compound	symmetry	method	bulk elastic modulus [GPa]
Hg2CdTe2S	Cmc21	r2SCAN+rVV10	48